Simulation summary

At the rev-vdW-DF2//r²SCAN+rVV10 level, the reaction GaCl3(g) → GaCl2* + Cl* (dissociative adsorption; GaCl2 goes to the P atom and Cl to the In atom) at the two atoms of one dimer (bare In and bare P) on bare InP (001) slab with a mixed-dimer 2×4 reconstruction (2.77 nm² cell) (remark: r2SCAN+rVV10 missed its lab check on barriers; the saddle may be that of another motion) shows an activation barrier relative to the adsorbed state of 0.34 eV, an energy of the transition state above the separated reactants of -1.49 eV, a ΔE‡_rev of 0.00 eV and an overall energy barrier (largest rise from any state to a later one) of 0.34 eV.
According to scalar-relativistic CCSD(T), an isolated neutral Ar–Y atom pair (lowest electronic state found, spin-unrestricted) (remark: unlike r2SCAN's) has a N↑ − N↓ at 1.2 Å separation of 1.
At the transition-state theory on r²SCAN+rVV10 (no better than guessing on published processes) level, the initial uptake of tricarbonyl(trimethylenemethane)ruthenium after the inhibitor butanethiol (100 Pa; a full layer wherever it stays) on bare TiN(100) versus amorphous SiO₂ with 4.1 OH per nm² (precursor at 10 Pa) (remark: this method missed its lab check on sticking probabilities; first steps on ideal surfaces, not a film's selectivity; one patch of a glass that a learned potential made; the limits are for a further step that takes 1 s or no time; the reference surface relaxed to a lower form; the slab has a lower form; this approach missed its lab check on selectivity; uptake on TiN(100) may be too low) shows a lower bound on log₁₀(r_TiN(100)/r_SiO₂) at 250 °C of -45.3, a lower bound on log₁₀(r_TiN(100)/r_SiO₂) at 350 °C of -38.1, an upper estimate of the log10 relative uptake rate, TiN (100) versus SiO₂, at 250 °C of -43.8 and an upper estimate of the log10 relative uptake rate, TiN (100) versus SiO₂, at 350 °C of -34.8.
According to HSE06, an extra O atom at an interstitial site in an m-ZrO₂(010) stack between TiN(001) electrodes that already holds 5.5 more O per nm² (1.8 Å from the electrode's outer plane at interface 2, 9.2×10¹³ per cm²) (remark: one site in one model; the defect moves or rebonds away from this site) has a change in the electrode's Bader electron count caused by the defect of -0.92 and a charge state of the O atom by Bader charge partitioning of -1.14 e.
At the HSE06 on r²SCAN geometries level, the intrinsic (111) fault in a sphalerite-structure GaAs₀.₂₅Sb₀.₇₅ random alloy (without segregation) (remark: the same calculation in r2SCAN missed its lab check) shows a stacking-fault energy γSF of 40.8 mJ/m².
According to transition-state theory on rev-vdW-DF2//r²SCAN+rVV10, the reaction O-SnBr3* + H2O → O-SnBr2(OH)* + HBr (co-reactant's ligand exchange; following O-H* + SnBr4 → O-SnBr3* + HBr; the grafted Sn is bonded to two O of the surface) on amorphous InGaZnO₄ with an areal OH density of 6.9 groups/nm² (1.16 nm² cell) (remark: r2SCAN+rVV10 missed its lab check on barriers; a lower path may exist; one patch of a glass that a learned potential made; the barrier may be largely the molecule's release from another site; the products lie above the transition state; the saddle may be that of another motion) has a log10 of the reaction rate per free site in s⁻¹ from the gas at 1 Torr and 100 °C of -7.0, a log10 of the reaction rate per free site in s⁻¹ from the gas at 1 Torr and 200 °C of -4.9, a log10 of the reaction rate per free site in s⁻¹ from the gas at 1 Torr and 300 °C of -3.5, a log10 of the reaction rate per free site in s⁻¹ from the gas at 1 Torr and 400 °C of -2.5, a log10 of the rate coefficient in s⁻¹ for crossing the barrier out of the adsorbed state at 100 °C of -6.6 and a log10 of the rate coefficient in s⁻¹ for crossing the barrier out of the adsorbed state at 200 °C of -2.2.
At the DD-PBE0 on HSE06 geometries level, Cu_Si in zinc-blende SiGe (an ordered alloy, charge 0, spin 1/2, about Cs symmetry, nucleus: Cu with 4 Ge at 2.33 to 2.39 Å, part of the defect, 2.39 Å from the atom with the most spin) (remark: transition-metal guests' couplings missed their lab check; not the lowest state that a search found; not HSE06's ground state; probably depends on the cell's size; a mean over unlike nuclei or directions; sensitive to the k-mesh; rough, as it's sensitive to the k-mesh; the orbital term is left out, and may be large) shows a ⁶³Cu anisotropic hyperfine constant b (A∥ = a + 2b) of 45.2 MHz.
According to DD-PBE0 on HSE06 geometries, Sb on Si's site next to interstitial N in diamond cubic Si (space group Fd-3m) (charge +1, spin 1/2, about Cs symmetry, nucleus: N with 3 Si at 1.73 to 1.77 Å, part of the defect, 1.73 Å from the atom with the most spin) (remark: sensitive to the k-mesh) has a ¹⁴N NQCC of -2.48 MHz and an integrated spin magnetization in the atom's Voronoi volume of 0.018 electrons.
At the PBE0-D3(BJ)//ωB97X-D3(BJ) level, gaseous NbF3 (name: niobium trifluoride) (remark: the singlet is spin-contaminated, so the true gap may differ much; a ground state's spin is unsure) shows a ΔE(triplet → singlet) excluding zero-point energy of 0.16 eV.
At the r²SCAN on r²SCAN+rVV10 geometries level, a Hf atom (in C6H18HfN3; bonded to 3 N, and to N and 2 O of the surface) of the adsorbed product of the step N-H* + Hf(NMe2)4 → N-Hf(NMe2)3* + HNMe2 on HfO₂(001) (monoclinic, aminated, 3.8 bridging NH₂ + 3.8 bridging OH per nm²) (coverage 0.95 per nm²) (remark: the surface is metastable, as it has a lower form; the product may have lower forms) shows a Bader effective charge of hafnium in the ground state of 2.43 e, a Hf Bader charge (core-hole state, incl. hole charge) of 2.45 e and an increase in the adsorbate's Bader electron population with the core hole (an overestimate of the charge transfer) of 0.35.
According to scalar-relativistic r²SCAN, an isolated pair of neutral P and Se atoms (lowest electronic state found, the interaction energy over the bare nuclei's repulsion) (remark: not checked against measurements) has a screening function at an interatomic distance of 1.1 Å of 0.00881, a screening function at an interatomic distance of 1.2 Å of 0.00610, a screening function at an interatomic distance of 1.3 Å of 0.00397, a screening function at an interatomic distance of 1.4 Å of 0.00235, a screening function at an interatomic distance of 1.5 Å of 0.00115 and a screening function at an interatomic distance of 1.6 Å of 0.000290.
According to scalar-relativistic ωB97M-V, an isolated pair of neutral Al and Se atoms (lowest electronic state found, relative to the separate atoms) (remark: not checked against measurements) has an interatomic potential energy U(r) at r = 0.2 Å of 8427.9 eV, an interatomic potential energy U(r) at r = 0.25 Å of 5280.2 eV, an interatomic potential energy U(r) at r = 0.3 Å of 3447.8 eV, an interatomic potential energy U(r) at r = 0.35 Å of 2333.9 eV, an interatomic potential energy U(r) at r = 0.4 Å of 1642.4 eV and an interatomic potential energy U(r) at r = 0.45 Å of 1198.8 eV.